Q: What does HSE06-D3(BJ)//r2SCAN+rVV10 give for the etch step (*O)3Si(NH2) + HCl(g) → (*O)2SiCl(NH2) + *OH (HCl breaking the Si-O back bond) on α-cristobalite SiO2(101) with 4.9 NH2 per nm² (1.63 nm² cell) (remark: not checked against measurements; a proton is already shared or passed in the adsorbed state; the surface is metastable, as it has a lower form)?
A: The reactant adsorption energy (negative if bound) is -0.77 eV.

Task: estimate the optB88-vdW//rev-vdW-DF2 result for atomic C adsorbed on Mo(110) precovered with 10.7 F per nm² (1.12 nm² cell) (remark: the same calculation in rev-vdW-DF2 missed its lab check on clean surfaces; the layer has a lower arrangement that the search missed).
Answer: E_form using CH4 gas and H2 gas as references 1.09 eV and change in adsorption energy relative to the clean surface (positive = weaker binding) 0.17 eV

Q: What does LAK with a full core hole on r2SCAN geometries give for an O atom (neighbours Zn at 2.03 Å (which has 4 O), Zn at 2.03 Å (4 O), In at 2.16 Å (6 O), In at 2.16 Å (5 O)) in amorphous 1:3:6 indium-gallium-zinc oxide (defect-free, quenched sample 6, 1 eV broadening, energy scale calibrated to ZnO's measured peak) (remark: such values missed their lab check; a learned potential made the glass)?
A: The O K-edge onset energy (σ = 0.25 Mb) is 531.89 eV, the spectral centroid Ec of the oxygen K-edge absorption in the range 528 to 548 eV is 538.09 eV, the O K-edge NEXAFS peak position (1st of 3) is 533.3 eV, the energy of the 2nd of 3 maxima in the oxygen K-edge X-ray absorption spectrum is 537.4 eV and the E_peak (O K-edge absorption, peak 3 of 3) is 544.7 eV.

Q: What does ωB97M-V//ωB97X-D3(BJ) give for the gas-phase dissociative ionization e⁻ + BCl2(hmds) → BCl(hmds) + Cl⁺ + 2 e⁻ (hmds: bis(trimethylsilyl)amido) (remark: not checked against measurements)?
A: The thermodynamic threshold energy at 0 K is 18.04 eV.

Q: What does RPBE//rev-vdW-DF2 give for the reaction cyclo[C(CH2CH3)(SiI2)CHCHCHCH]* → cyclo[C(CH2CH3)(SiI)CHCHCHCH]* + I* on Ni/Si-terminated NiSi(010) (axes b < a < c) (remark: not checked against measurements; may include a sideways shift of the top layer, which this method favours)?
A: The ΔEr (each adsorbed species calculated separately) is -0.32 eV.

Task: estimate the PBEsol on HSE06 geometries result for Zn on La's site in hexagonal La2O3 [P-3m1] (charge +2, spin 3/2, about C3v symmetry, nucleus: La with 7 O at 2.34 to 2.76 Å, 2.75 Å from the atom with the most spin, mean of 3 alike) (remark: a lower, rearranged state exists; the ground state is unsure).
Answer: ∫(ρ↑ − ρ↓) dV over the atom's Voronoi cell -0.010 electrons

Task: estimate the r²SCAN result for P(Te)-P(Te) in CdTe (charge +1, C2v symmetry, local vibrational mode: the 2nd highest of 5, shared by the defect's P and P).
Answer: harmonic wavenumber 306 1/cm and harmonic mode frequency ω (64-site supercell, Brillouin zone sampled at one point) 307 1/cm

Q: What does optB88-vdW//rev-vdW-DF2 give for the surface reaction AlI3(ads) → AlI2(ads) + I(ads) on Al/Ni-terminated NiAl(110) initially covered with CO at 8.5 per nm² (0.94 nm² cell) (remark: the same calculation in rev-vdW-DF2 missed its lab check on clean surfaces' barriers; any barrier to entering the layer is left out)?
A: The TS energy vs. gas-phase reactant is -0.06 eV.

Q: What does PBEsol on HSE06 geometries give for Al(Sn)-Al(Sn) in cassiterite (SnO2) (charge 0, spin 1, about C1 symmetry, nucleus: O with 1 Al at 2.11 Å and 2 Sn at 2.23 to 2.26 Å, 2.78 Å from the atom with the most spin) (remark: not a gapped ground state in this method)?
A: The ¹⁷O isotropic hyperfine coupling constant is -10.6 MHz, the ¹⁷O anisotropic HFCC A_aniso (A∥ = A_iso + 2A_aniso) is -33.5 MHz, the ¹⁷O quadrupole coupling constant is -3.68 MHz and the ∫(ρ↑ − ρ↓) dV over the atom's Voronoi cell is 0.523 electrons.

Task: estimate the LAK on r2SCAN geometries result for an O atom (bonded to 2 In and 1 Zn; 3.34 Å from the defect) at an O vacancy holding two H (charge 0; as one H on metal and a hydroxyl; the missing O was bonded to 3 In; nearest metals In at 2.0 Å, In at 2.2 Å, In at 2.3 Å, Zn at 3.0 Å and In at 3.2 Å) in amorphous InGaZnO4 (remark: such values missed their lab check; a learned potential made the glass; includes a lasting rearrangement of the glass).
Answer: ¹⁷O C_Q 2.71 MHz

Task: estimate the HSE result for F(O)-Lu(Hf) in monoclinic HfO2 (in its lowest form at each charge) (remark: not checked against measurements).
Answer: ΔE^f (q = 0, hydrostatic, ΔV/V0 = -1.5%) 94 meV, ΔE^f (q = 0, hydrostatic, ΔV/V0 = +1.5%) -96 meV, E_form(ε_biax = -2%) − E_form(ε_biax = 0), (001) plane, q = 0 158 meV, E_form(ε_biax = +2%) − E_form(ε_biax = 0), (001) plane, q = 0 -166 meV, strain-induced shift in formation energy for charge state q = 0, uniaxial stress along [100], ε = -1% 34 meV and strain-induced shift in formation energy for charge state q = 0, uniaxial stress along [100], ε = +1% -38 meV

Q: What does HSE give for a vacancy of Se next to a vacancy of Se in zinc-blende ZnSe [F-43m] (in its lowest form at each charge) (remark: not checked against measurements)?
A: The lowest (most negative or least positive) strain derivative of the formation energy among defect orientations, (001) biaxial tension, q = 0 is 47 meV/%, the maximum dE_f/dε over defect orientations for biaxial tensile strain in the (001) plane, charge state 0 is 99 meV/%, the dE_f/dε for uniaxial stress ∥ [110] (ε > 0 in tension, q = 0, min. over orientations) is 12 meV/% and the strain sensitivity of the defect formation energy under [110] uniaxial tensile stress, signed maximum over orientations (q = 0) is 75 meV/%.

Q: What does r2SCAN+rVV10 give for monoclinic (P21/c) ZrO2 with Y on 6.25% of the cation sites and W on 3.12% of the cation sites (stress-free, one quasi-random Zr29Y2WO64 cell)?
A: The effective CN of Y is 6.7, the mean bond length of yttrium atoms is 2.254 angstrom, the effective CN of Zr is 6.7, the mean bond length of zirconium atoms is 2.142 angstrom, the effective CN of W is 6.2 and the mean bond length of tungsten atoms is 1.966 angstrom.

Q: What does DD-RSH-CAM give for Al on Zn's site in MgZn7Se8 [F-43m] (an ordered alloy, on the 24g site with 4 Se neighbours at a mean 2.46 Å)?
A: The minimum Al–Se interatomic distance in charge state +1 is 2.38 angstrom and the Al off-site displacement, q = +1 is 0.01 angstrom.

Task: estimate the one-shot HSE06 on r2SCAN+rVV10 orbitals and geometries result for a slab model of the orthorhombic Pca21 ZrO2 (100) surface (free-standing, 6 cation layers) (polar axis c, 1×2 cell, bare, doped with 1 Ba for Zr and 1 O vacancy per 51 Å² cell, dopants in the outermost cation layer) (remark: not checked against measurements; the doped film is only metastable).
Answer: solution energy per Ba, taking up rock-salt BaO and giving off monoclinic ZrO2 -1.124 eV per Ba

Q: What does LAK on r2SCAN geometries give for an O atom (bonded to 4 In at 2.12 to 2.37 Å) in amorphous 3:1:1 indium-gallium-zinc oxide (defect-free, quenched sample 7) (remark: such values missed their lab check; a learned potential made the glass)?
A: The ¹⁷O C_Q is -2.08 MHz.